With vdW-DF2, we obtain for C2H4 adsorbed on θ-TaN(0001), with a full layer of NH in the places of the next N (coverage 1.12 per nm², intact) (remark: not checked against measurements; an idealized termination) an adsorption energy, negative when adsorption is favourable of -0.21 eV.
Calculations on β-phase Si3N4(10-10) with 4.5 NH2 and 4.5 NH per square nanometre and SiH2Cl2 adsorbed on it (adsorbed without dissociation, 0.76/nm²) with rev-vdW-DF2//r2SCAN+rVV10 (remark: not checked against measurements) yield an adsorption energy, negative when adsorption is favourable of -0.84 eV.
Calculations on WCl5 adsorbed on the hydroxylated bixbyite Y2O3 (111) surface (3.1 bridging OH nm⁻²) (adsorbed without dissociation, 0.52/nm²) with r2SCAN+rVV10 (remark: not checked against measurements; at best metastable, as a reacted form is lower in r2SCAN+rVV10; a bond of the surface opens) yield an adsorption energy, negative when adsorption is favourable of -4.13 eV.
With RPBE-D3//r2SCAN+rVV10, we obtain for HBr on AlN(0001) where there are three F to every four outermost Al atoms (adsorbed without dissociation, 1.00/nm²) (remark: not checked against measurements; the slab has an unscreened polarization field; at best metastable, as a reacted form is lower in r2SCAN+rVV10; a bond of the surface opens) an adsorption energy, negative when adsorption is favourable of -1.03 eV.
With r2SCAN+rVV10, we obtain for Si2H6 adsorbed on fluorinated β-Ga2O3(010) with 2.9 terminal and 8.7 bridging F per nm² (adsorbed without dissociation, 0.73/nm²) (remark: not checked against measurements; the surface is metastable, as it has a lower form; at best metastable, as a reacted form is lower in r2SCAN+rVV10) an adsorption energy, negative when adsorption is favourable of -0.93 eV.
With rev-vdW-DF2//r2SCAN+rVV10, we obtain for CH4 adsorbed on low-cristobalite SiO2(101) with a surface Si–H density of 4.9 nm⁻² (adsorbed without dissociation, 0.61/nm²) (remark: not checked against measurements) an adsorption energy, negative when adsorption is favourable of -0.12 eV.
With ωB97M-V//r2SCAN+rVV10, we obtain for the NF3/InP(110) adsorption system with a bare substrate (adsorbed without dissociation, 0.68/nm²) (remark: the same calculation in r2SCAN+rVV10 missed its lab check; at best metastable, as a reacted form is lower in r2SCAN+rVV10) an adsorption energy, negative when adsorption is favourable of -0.27 eV.
Calculations on N2H4 on CH2CHCH2-precovered Mo(321) (2.7 CH2CHCH2/nm²) (surface cell area 1.11 nm²) with r2SCAN+rVV10//rev-vdW-DF2 (remark: the same calculation in rev-vdW-DF2 missed its lab check on clean surfaces; the layer rearranges into a higher form than its reference, and a lower one may exist) yield a surface binding energy of the adsorbate, Eb (negative if bound) of -1.44 eV and a ΔE_ads relative to the clean surface (positive = weaker adsorption) of 0.61 eV.
With vdW-DF2, we obtain for ZrCp(NMe2)3 adsorbed on the bare Ru(0001) surface (adsorbed without dissociation, 0.99/nm²) (remark: the same calculation in r2SCAN+rVV10 missed its lab check; partly dissociated, with a bond stretched by over 18%) an adsorption energy, negative when adsorption is favourable of -1.05 eV.
With HSE06-D3//r2SCAN+rVV10, we obtain for atomic N adsorbed on hydroxylated tetragonal SrTiO3(001), SrO-ended, with 3.3 OH that bridge two Sr and 3.3 lattice OH per nm² (0.83 adsorbates per nm²) (remark: not checked against measurements; the real surface's reconstruction is left out; the surface is metastable, as it has a lower form; a bond of the surface opens) an adsorption energy, negative when adsorption is favourable of -1.83 eV and an energy of adsorption from half an isolated N2 molecule of 3.08 eV.
With rev-vdW-DF2, we obtain for atomic I adsorbed on Si-terminated PtSi(011) (axes b < a < c) precovered with 5.1 F per nm² (1.58 nm² cell) (remark: this method missed its lab check on clean surfaces) a surface binding energy of the adsorbate, Eb (negative if bound) of -1.78 eV and a ΔE_ads relative to the clean surface (positive = weaker adsorption) of 0.95 eV.
With optB88-vdW//rev-vdW-DF2, we obtain for SiCl4 adsorbed on the Ru/Si-terminated (110) facet of RuSi with CsCl-type structure at an Cl precoverage of 6.2 per nm² (surface cell area 0.97 nm²) (remark: the same calculation in rev-vdW-DF2 missed its lab check on clean surfaces) a surface binding energy of the adsorbate, Eb (negative if bound) of -0.45 eV and a ΔE_ads relative to the clean surface (positive = weaker adsorption) of 0.05 eV.
With HSE06-D3//r2SCAN+rVV10, we obtain for Cl2 adsorbed on hydroxylated wurtzite ZnO(0001), with 5.6 bridging OH per nm² (coverage 0.92 per nm², intact) (remark: not checked against measurements; partly dissociated, with a bond stretched by over 18%; the slab has an unscreened polarization field; at best metastable, as a reacted form is lower in r2SCAN+rVV10; a bond of the surface opens) an adsorption energy, negative when adsorption is favourable of -1.00 eV.
With rev-vdW-DF2, we obtain for AlH(CH3)2 adsorbed on (110)-oriented NiAl with Al/Ni termination after predeposition of 22.4 Ni atoms/nm² (surface cell area 0.94 nm²) (remark: this method missed its lab check on clean surfaces; the surface itself rearranges; the program warned about an electronic state; the layer rearranges into a higher form than its reference, and a lower one may exist; an adsorbed state may be short-lived; it may split as it lands) a surface binding energy of the adsorbate, Eb (negative if bound) of -2.73 eV and a ΔE_ads relative to the clean surface (positive = weaker adsorption) of -0.95 eV.
With HSE06-D3//r2SCAN+rVV10, we obtain for SF6 on Si0.5Ge0.5(100) whose Si–Ge dimers carry OH on Si and H on Ge, alternating sides along the row (adsorbed without dissociation, 0.82/nm²) (remark: not checked against measurements; one random arrangement of the alloy; at best metastable, as a reacted form is lower in r2SCAN+rVV10) an adsorption energy, negative when adsorption is favourable of -0.24 eV.
With RPBE//rev-vdW-DF2, we obtain for SiH3CH3 adsorbed on Ni/Si-terminated NiSi(111) precovered with 1.3 iPr-amd per nm² (1.54 nm² cell, iPr-amd: N,N'-diisopropylacetamidinate) (remark: the same calculation in rev-vdW-DF2 missed its lab check on clean surfaces; an adsorbed state may be short-lived) a surface binding energy of the adsorbate, Eb (negative if bound) of 0.28 eV.
With r2SCAN+rVV10, we obtain for EtSH adsorbed on GaN(10-10), with one NH2 on each top Ga and one H on each top N (coverage 1.01 per nm², intact) (remark: not checked against measurements) an adsorption energy, negative when adsorption is favourable of -0.52 eV.
With RPBE//rev-vdW-DF2, we obtain for CH3 on CH2CHCH2-precovered Rh(211) (2.8 CH2CHCH2/nm²) (surface cell area 1.07 nm²) (remark: the same calculation in rev-vdW-DF2 missed its lab check on clean surfaces) a surface binding energy of the adsorbate, Eb (negative if bound) of -1.14 eV and a ΔE_ads relative to the clean surface (positive = weaker adsorption) of 0.74 eV.
With rev-vdW-DF2//r2SCAN+rVV10, we obtain for EtOH adsorbed on bare diamond(100), with symmetric dimers (2×1) (coverage 0.99 per nm², intact) (remark: the same calculation in r2SCAN+rVV10 missed its lab check; at best metastable, as a reacted form is lower in r2SCAN+rVV10) an adsorption energy, negative when adsorption is favourable of -0.39 eV.
Calculations on Hf(NMe2)4 adsorbed on hydroxylated MgO(111), with 13.1 bridging OH per nm² (adsorbed without dissociation, 1.09/nm²) with ωB97M-V//r2SCAN+rVV10 (remark: not checked against measurements) yield an adsorption energy, negative when adsorption is favourable of -1.11 eV.
Calculations on the N2H4 adsorption complex on clean Ni(111) (adsorbed without dissociation, 1.20/nm²) with vdW-DF2 (remark: the same calculation in r2SCAN+rVV10 missed its lab check) yield an adsorption energy, negative when adsorption is favourable of -0.83 eV.
With optB88-vdW//rev-vdW-DF2, we obtain for HCl adsorbed on Co/Si-terminated CoSi(100) precovered with 15.4 H per nm² (1.17 nm² cell) (remark: the same calculation in rev-vdW-DF2 missed its lab check on clean surfaces) a surface binding energy of the adsorbate, Eb (negative if bound) of -0.33 eV.
Calculations on TiCl4 adsorbed on Al-terminated γ-TiAl(110) precovered with 6.6 C2H5 per nm² (surface cell area 1.37 nm²) with rev-vdW-DF2 (remark: this method missed its lab check on clean surfaces; the surface itself rearranges; the program warned about an electronic state; an adsorbed state may be short-lived; may include a further rebuilding of the surface) yield a surface binding energy of the adsorbate, Eb (negative if bound) of -0.56 eV.
Calculations on SiH2Cl2 adsorbed on Si-terminated MnP-type RhSi(011) (axes b < a < c) precovered with 4.4 PF3 per nm² (surface cell area 1.58 nm²) with optB88-vdW//rev-vdW-DF2 (remark: the same calculation in rev-vdW-DF2 missed its lab check on clean surfaces) yield a surface binding energy of the adsorbate, Eb (negative if bound) of -0.46 eV.
With r2SCAN+rVV10, we obtain for CO2 on OH/H-terminated Ge(100)-(2×1), one of each per dimer, with the OH groups all on one side of the dimer row (adsorbed without dissociation, 0.78/nm²) (remark: not checked against measurements) an adsorption energy, negative when adsorption is favourable of -0.33 eV.
With r2SCAN+rVV10//rev-vdW-DF2, we obtain for AlCl3 adsorbed on Al/Sc-terminated Al3Sc(111) precovered with 2.5 (MeCp) per nm² (surface cell area 2.03 nm²) (remark: the same calculation in rev-vdW-DF2 missed its lab check on clean surfaces; the surface itself rearranges; the layer rearranges into a higher form than its reference, and a lower one may exist; an adsorbed state may be short-lived; it may split as it lands; may include a further rebuilding of the surface) a surface binding energy of the adsorbate, Eb (negative if bound) of -1.48 eV.
Calculations on EtSH adsorbed on bare zinc-blende ZnS(110) (coverage 0.82 per nm², intact) with ωB97M-V//r2SCAN+rVV10 (remark: the same calculation in r2SCAN+rVV10 missed its lab check) yield an adsorption energy, negative when adsorption is favourable of -1.03 eV.
Calculations on the OH/GaSb(110) adsorption system with a bare substrate (adsorbed without dissociation, 0.63/nm²) with HSE06-D3//r2SCAN+rVV10 (remark: the same calculation in r2SCAN+rVV10 missed its lab check) yield an adsorption energy, negative when adsorption is favourable of -2.69 eV.
With r2SCAN+rVV10, we obtain for Mo(CO)6 adsorbed on the clean La2O3(0001) surface of the hexagonal phase (adsorbed without dissociation, 0.83/nm²) (remark: not checked against measurements; a bond of the surface opens) an adsorption energy, negative when adsorption is favourable of -1.13 eV.
With RPBE//rev-vdW-DF2, we obtain for NbBr5 on Si-terminated NbSi2(10-12) with 9.8 H atoms per nm² preadsorbed (surface cell area 1.53 nm²) (remark: the same calculation in rev-vdW-DF2 missed its lab check on clean surfaces; the surface itself rearranges; the layer rearranges into a higher form than its reference, and a lower one may exist; it may split as it lands) a surface binding energy of the adsorbate, Eb (negative if bound) of 0.42 eV.
Calculations on HBr adsorbed on GaAs(110) with one OH on each top Ga and one H on each top As (adsorbed without dissociation, 0.74/nm²) with ωB97M-V//r2SCAN+rVV10 (remark: not checked against measurements; the surface is metastable, as it has a lower form; at best metastable, as a reacted form is lower in r2SCAN+rVV10) yield an adsorption energy, negative when adsorption is favourable of -0.27 eV.
Calculations on iPrOH adsorbed on fluorinated monoclinic ZrO2(-111), with 18.0 F per nm² (adsorbed without dissociation, 0.75/nm²) with ωB97M-V//r2SCAN+rVV10 (remark: not checked against measurements; the surface is metastable, as it has a lower form; a bond of the surface opens) yield an adsorption energy, negative when adsorption is favourable of -1.50 eV.